Simulation summary

crystal  space group  system  method  remark  result
YCrPt6  P4/mmm  Au substituting for Pt (next to 8 Pt and 4 Y), 1 in 24  r2SCAN  -  electronic DOS in a window of about ±0.4 eV centered on the Fermi energy 0.869 states/eV per atom; spin polarization near the Fermi level 35.13 %; total spin magnetic moment of the cell 11.46 μB; largest local magnetic moment (spin contribution) 3.272 μB
Ta5CN4  P-6m2  F substituting for N (site 2 of 2), 1 in 16  HSE06  -  electronic DOS in a window of about ±0.4 eV centered on the Fermi energy 0.165 states/eV per atom
CuNiP2Sr2(11-20) surface  P-6m2  d_slab = 5.9 Å  HSE06  -  calculated band gap 0.00 eV
CCuNS  P63mc  Ni on the Cu site, site fraction 1/8  PBEsol+DMFT  -  largest paramagnetic-state d-shell local moment at long times 0.908 μB; max. d-shell μ_inst 1.058 μB
Cd3HgZnS5  R3m  -  HSE06  -  calculated band gap 1.56 eV
Cu4Ni4Pd(001) surface  I4/mmm  d_slab = 7.1 Å  HSEsol  -  net magnetization 0.39 Bohr magnetons per atom
ordered Mg0.5Zn1.5GaPN4  P1  -  r²SCAN+D3(BJ)-ATM  -  average electron effective mass 0.31 mₑ
ordered GdNi4Si0.5Ge0.5  Immm  -  HSE06  -  formation energy -0.50 eV atom⁻¹
ordered Mg0.5Cd0.5Se0.75Te0.25  Cm  neutral Se vacancy defect (next to 3 Cd and 1 Mg), 32-atom simulation cell, with respect to the elemental phases  PET-OMat-S (machine-learned potential)  -  defect formation enthalpy ΔH_f 2.90 eV
Al5InSb6  P3m1  Ge on the In site, site fraction 1/4  vdW-DF2  doubtful: it includes the strain energy of another functional's geometry  substitution energy 0.68 eV
Ge4SSeTe2  R3m  neutral Ge-on-Se antisite, 32-atom cell, from the pure elements  optB86b-vdW  doubtful: it includes the strain energy of another functional's geometry  defect formation enthalpy ΔH_f 1.32 eV
ordered Sr0.5Ca0.5Y2O4  F-43m  -  PBEsol  -  ⟨ε_∞⟩ 3.786; polarization-averaged long-wavelength refractive index 1.946; signed birefringence (n_ε − n_ω) 0.000
GaS2  P-1  2D form, layer count 1  rVV10  -  EA 4.05 eV
Co3RhAs4P4  P1  -  r²SCAN0  -  onset of the high-absorption region (α ≥ 10/μm) 2.532 eV; reflectance at 589 nm 40.90 %; n at 589 nm 4.548; k (589 nm) 0.002; n at 193 nm 2.149; k (193 nm) 3.209
O3ReSr  C2/m  -  PBEsol  -  volume 15.1 Å3/atom
AuCoNa2O4(010) surface  Amm2  d_slab = 3.6 Å  HISS  not the ground state  largest local magnetic moment (spin contribution) 1.771 μB
Al5Mn2Y  I4/mmm  neutral Mn vacancy defect, 32-site supercell  HSE06  -  electronic DOS in a window of about ±0.4 eV centered on the Fermi energy 0.327 states/eV per atom; spin polarization near the Fermi level -31.00 %; total spin magnetic moment of the cell 24.07 μB; largest local magnetic moment (spin contribution) 3.772 μB
CuSSb  Pnma  Nb on the Sb site, site fraction 1/8  ωB97X  doubtful: the moment doesn't fit the electron count, so bands are partly filled on this k-mesh  calculated energy gap between occupied and unoccupied states 0.000 eV; total spin magnetic moment of the cell 1.5 μB; largest local magnetic moment (spin contribution) 1.380 μB
wurtzite-stannite Ag2HgSe4Sn  -  Bi on the Ag site, site fraction 1/8  r2SCAN  -  lattice parameter a 8.448 angstrom; lattice parameter b 7.455 angstrom; c 7.255 angstrom; mean dopant-site bond length (CN = 4) 2.838 angstrom; relative change in volume per atom 1.274 %
ordered In0.8Al0.2P0.2As0.8  I-4m2  Si on the As site (next to 2 Al and 2 In), site fraction 1/12  r2SCAN  -  lattice parameter a 4.217 angstrom; c 30.05 angstrom; mean dopant-site bond length (CN = 4) 2.520 angstrom; relative change in volume per atom 0.047 %
Fe4Pd2Pt3(100) surface  C2/m  d_slab = 8.0 Å  HSE06  -  net magnetization 1.71 Bohr magnetons per atom
HfMoZnZr(110) surface  F-43m  d_slab = 9.3 Å  optB88-vdW  doubtful: it includes the strain energy of another functional's geometry  surface energy γ 1.92 J/m2
Cr2AlC (chromium aluminium carbide)  R3m  (11-20) slab, d_slab = 4.2 Å  PBEsol  -  net magnetization 0.34 Bohr magnetons per atom
F4LiMn(010) surface  P21/c  d_slab = 9.3 Å  HSE06  -  net magnetization 0.67 Bohr magnetons per atom